DFT results

According to PBEsol ΔSCF on HSE06 geometries, a Si atom (bonded to 3 O at 1.55 to 1.56 Å; 5.0 Å from the defect's centre; 1.7 Å into the amorphous SiO2 from the interface) at an O vacancy with added H (charge +3; 1.2 Å into the amorphous InGaZnO4 from the interface) in a stack of amorphous SiO2 on amorphous InGaZnO4 (remark: atoms' shifts narrowly missed their lab check; one small model of the interface; includes a wider rearrangement of the stack; atoms move off their sites; the passivant doesn't stay bonded at the defect; a final state kept from drawing electrons into an empty level; the frozen core made Si's shifts 12% too large in test molecules) has a Si 2p core-level shift (CLS) referenced to the same atom in the defect-free cell of 2.13 eV, an initial-state term of ΔEB(Si 2p) relative to the same atom in the defect-free model of 2.14 eV and a final-state contribution to the Si 2p core-level shift relative to the same atom without the defect of -0.01 eV.
According to LAK on r²SCAN geometries, an O atom (neighbours Zn at 1.95 Å (which has 4 O), In at 2.09 Å (4 O), In at 2.14 Å (5 O), In at 2.24 Å (7 O); 3.15 Å from the defect) at an O vacancy (charge +1; the missing O was bonded to 2 In, 1 Ga and 1 Zn; nearest metals Zn at 1.6 Å, In at 1.9 Å, In at 2.4 Å, Ga at 2.6 Å and Ga at 3.7 Å) in amorphous In-Ga-Zn oxide (In:Ga:Zn = 2:3:1) (remark: a learned potential made the glass; it may ionize in a larger cell; this form is never the stable one in HSE06) has a site-projected s spin magnetisation (PAW sphere) of 0.007 electrons and a np↑ − np↓ within the atomic PAW sphere of 0.055 electrons.
According to LAK on r²SCAN geometries, an In atom (bonded to 6 O at 2.07 to 2.47 Å) in amorphous In-Ga-Zn-O (In:Ga:Zn = 1:2:1) (defect-free, quenched sample 3) (remark: such values missed their lab check, which had only other elements; a learned potential made the glass; the sign means little, as η is near 1) has a C_Q(¹¹⁵In) of 229 MHz.
According to RPBE//r²SCAN+rVV10, the etch step (*N)2(*NH)Si(NH2) + HF(g) → (*N)2SiF(NH2)···*NH2 (HF adding across the Si-N back bond (to *NH)) on β-Si3N4(0001) with 6.0 NH2 and 6.0 NH per nm² (1.50 nm² cell) (remark: r2SCAN+rVV10 missed its lab check on barriers; a higher saddle may lie on the way; the saddle covers only part of the step) has an intrinsic barrier from the adsorbed state of 1.68 eV, a ΔETS (relative to the separated reactants) of 1.19 eV and an activation barrier in the reverse direction of 0.32 eV.
According to transition-state theory on optB88-vdW//r²SCAN+rVV10, the reaction [C4H9S]* + Ti(NMe2)4 → NMe2* + [C4H9S]Ti(NMe2)3 (Ti(NMe2)4 = tetrakis(dimethylamido)titanium) at a full inhibitor layer of butanethiol (bound by BuSH + OH* → C4H9S* + H2O; 2.7 per nm²), less one molecule per cell, on amorphous TiO₂ with 4.1 OH per 100 Å² of surface (1.46 nm² cell, gas at 10 Pa) (remark: not checked against measurements; no saddle was found; one patch of a glass that a learned potential made; the adsorbed product is only the whole precursor, with a bridging ligand; the products lie above the transition state; with estimated vibrations) has a log10 of the net turnover frequency in s⁻¹ at 150 °C, neglecting competing reactions of -2.2, a log10 of the net turnover frequency in s⁻¹ at 250 °C, neglecting competing reactions of 1.4 and a log10 of the net turnover frequency in s⁻¹ at 350 °C, neglecting competing reactions of 1.9.
At the scalar-relativistic MP2 level, the Si–Mo pair (neutral atoms, isolated) (lowest electronic state found, relative to the separate atoms) (remark: not checked against measurements) shows a V(r = 1.2 Å) of 41.81 eV, a V(r = 1.4 Å) of 15.66 eV, a V(r = 1.5 Å) of 9.027 eV, a V(r = 1.6 Å) of 4.671 eV, a V(r = 1.8 Å) of 0.280 eV and a V(r = 2 Å) of -1.535 eV.
According to B3LYP-D4/C-PCM with no outer waters, aqueous-phase [Zn(C₄H₅NO₄)(H₂O)₃] (octahedral, singlet, ligand bound by 1 amine N and 2 carboxyl O; ligand, in any protonation state: iminodiacetate) has a highest normal-mode frequency (harmonic) of 3829 cm-1.
At the rev-vdW-DF2 level, SiCl4 adsorbed on Rh(111) shows a d(Cl_ads–Rh_surf), shortest of 2.82 Å and a longest Cl–Si bond in the adsorbed species of 2.05 Å.
At the r²SCAN level, the Cr_{Hf} defect in m-hafnium oxide (net spin 2 μB at charge +2 and 1 μB at charge +1) (remark: the same atoms are lower as another defect; the spin is unsure; one charge would lose its carrier to a band; the host also self-traps holes; such energies were too low in their lab check) shows an optical ionization energy (vertical) for hole detrapping from charge +2 of 0.65 eV.
At the rev-vdW-DF2 level, the reaction Sc(CH3NC(CH3)NCH2)(Me-amd)* → Sc(Me-amd)* + CH3NC(CH3)NCH2* on Sc/Si-terminated ScSi(010) (axes c < a < b) (Me-amd: N,N'-dimethylacetamidinate) (remark: this method missed its lab check; the program warned about an electronic state) shows an intrinsic activation energy of the surface step, from the adsorbed reactant of 2.13 eV.
According to detailed balance with unit sticking on rev-vdW-DF2, NO adsorbed on Si-terminated ZrSi2(021) (axes c < a < b) (remark: this method missed its lab check on binding energies; the surface itself rearranges) has a log10 of the desorption rate constant in s⁻¹ at 200 °C of -13.3, a log10 of the desorption rate constant in s⁻¹ at 300 °C of -8.0 and a log10 of the desorption rate constant in s⁻¹ at 400 °C of -4.3.
At the ωB97M-V//ωB97X-D3(BJ) level, the process e⁻ + FeCl(CO)₂ → FeCl(CO)⁻ + CO (DEA, gas phase) (remark: not checked against measurements; a ground state's spin is unsure; spin-contaminated) shows a thermochemical threshold at 0 K of -0.66 eV.
According to r²SCAN+rVV10, the ligand transfer O* + CCl4 → O-CCl3* + Cl*, which hands Cl to a top Zn atom (originally bonded to 3 O) on bare wurtzite ZnO(10-10) (1.34 nm² cell) (remark: not checked against measurements) has an intrinsic barrier from the adsorbed state of 0.80 eV, a ΔETS (relative to the separated reactants) of -0.02 eV and an overall barrier height, max(Ej − Ei) for state j after state i of 0.80 eV.
At the ωB97X-D3(BJ) level, gaseous HCS (name: thioformyl radical) shows a harmonic frequency 1 of 3 (lowest to highest) of 824 cm-1, a harmonic frequency 2 of 3 (lowest to highest) of 1261 cm-1 and a harmonic frequency 3 of 3 (lowest to highest) of 3157 cm-1.
According to r²SCAN+rVV10, the RP-type layered perovskite Ba₂ZrO₄ ((001) film at -2% biaxial strain, space group I4/mmm) (remark: not checked against measurements) has an effective coordination number (ECN) of zirconium of 5.9, a maximum zirconium offset with respect to its site in the ideal structure of 0.00 Å and a maximum oxygen offset with respect to its site in the ideal structure of 0.03 Å.
According to HSE, the B_{Ge}-V_{Ge} associate in germanium-I (at the measured lattice, charge 0, spin 1/2, about Cs symmetry, nucleus: Ge with 4 Ge at 2.44 to 2.47 Å, 4.11 Å from the atom with the most spin, mean of 2 alike) (remark: sensitive to the k-mesh; rough, as it's sensitive to the k-mesh; the isotropic part lacks core polarization) has a ⁷³Ge principal hyperfine coupling constant of smallest magnitude of -12.8 MHz, a germanium-73 hyperfine tensor eigenvalue with the middle absolute value of -13.2 MHz and a principal component of A(⁷³Ge) with the largest absolute value of -19.2 MHz.
According to r²SCAN+rVV10, the band of the less bonded N-H stretch of hydrogen-bonded NH2 bonded to Al (3 modes per cell) on AlN(0001) with 0.75 ML NH₂ and 0.25 ML NH₃ on the top-layer Al atoms (1.0 nm² cell) (remark: the slab has an unscreened polarization field) has a lowest harmonic frequency in the band of 3519 cm-1 and a harmonic wave number of the uppermost mode in the band of 3524 cm-1.
At the HSE06 ΔSCF on r²SCAN geometries level, an In atom (with a share of the trapped electrons; neighbours O at 2.08, 2.23, 2.24 and 2.28 Å; nearest metal In at 2.78 Å; 2.01 Å from the defect) at an O vacancy holding one H (charge -1; as H on metal; the missing O was bonded to 3 In and 1 Zn; nearest metals In at 2.0 Å, In at 2.1 Å, Zn at 2.3 Å, In at 2.5 Å and Zn at 3.3 Å) in amorphous In-Ga-Zn oxide (In:Ga:Zn = 2:1:1) (remark: not checked against measurements; a learned potential made the glass; it may ionize in a larger cell; metals trap two of the electrons, and in HSE06 such forms are almost never as stable as charge +1; includes a lasting rearrangement of the glass; without the cell's charged background, about 0.2 eV higher per unit of positive charge) shows an EB(In 3d) − ⟨EB(In 3d, defect-free film)⟩ of -0.43 eV.
At the transition-state theory on optB88-vdW//r²SCAN+rVV10 level, dichlorobis(cyclopentadienyl)hafnium adsorbed on a full inhibitor layer of acetic acid (bound by AcOH → C2H3O2* + ½ H2; 6.7 per nm²) on bare Cu(111) surface (1.48 nm² cell, gas at 10 Pa) (remark: not checked against measurements; with estimated vibrations) shows a log10 of the equilibrium fractional coverage of the molecular (non-dissociated) precursor state at 250 °C, ignoring its reactions of -9.3.
At the RPBE//r²SCAN+rVV10 level, the reaction 1/2 O2(g) → O(surface) on initially bare Ru(10-10), after adsorbing 13.1 O per nm² (0.92 nm² cell) (remark: r2SCAN+rVV10 missed its lab check; r2SCAN+rVV10's magnetism here may be an artefact) shows a mean differential reaction energy over the range from zero to this coverage of -1.90 eV and an interval-averaged reaction energy (coverage from 8.7/nm² to the current coverage) of -1.17 eV.
According to DD-RSH-CAM, the Ba_{W} defect in 2H-tungsten diselenide [P6₃/mmc, #194] has a trap level Et − Ev (−1/−2) of 1.05 eV and a trap depth Ec − Et (−1/−2) of 0.46 eV.
According to scalar-relativistic r²SCAN, the Mn–Cs pair (neutral atoms, isolated) (lowest electronic state found, spin-unrestricted) has a mean-square total spin ⟨S²⟩ at a distance of 2.2 Å of 6.25, a mean-square total spin ⟨S²⟩ at a distance of 2.4 Å of 6.33, a mean-square total spin ⟨S²⟩ at a distance of 2.6 Å of 6.41, a mean-square total spin ⟨S²⟩ at a distance of 2.8 Å of 6.50, a mean-square total spin ⟨S²⟩ at a distance of 3 Å of 6.58 and a mean-square total spin ⟨S²⟩ at a distance of 3.25 Å of 6.66.
At the r²SCAN level, C on O's site next to Cl on O's site in monoclinic ZrO2 [P21/c] (charge -1, on the O site with 4 Zr at 2.15 to 2.27 Å and the O site with 3 Zr at 2.05 to 2.16 Å, atom: Cl with 4 Zr at 2.43 to 2.93 Å, 7 O at 2.60 to 3.05 Å and 1 C at 2.82 Å, part of the defect) shows a Cl Bader charge q (ground state) of -0.69 e.
At the RPBE + transition-state theory with r²SCAN vibrations level, pentamolybdenum trisilicide (Mo₅Si₃) [I4/mcm, #140] (0.2 at.% excess Si) (remark: the same calculation in r2SCAN missed its lab check on diffusion in compounds; a lower path may exist) shows an Ea of the formula-unit net-transport diffusivity (not tracer) at 300 °C, ⊥ c of 4.78 eV, a log10 of the mass-transport (not tracer) diffusion coefficient of whole formula units in cm²/s at 100 °C in the basal plane of -65.0, a log10 of the mass-transport (not tracer) diffusion coefficient of whole formula units in cm²/s at 300 °C in the basal plane of -42.7 and a log10 of the mass-transport (not tracer) diffusion coefficient of whole formula units in cm²/s at 400 °C in the basal plane of -36.5.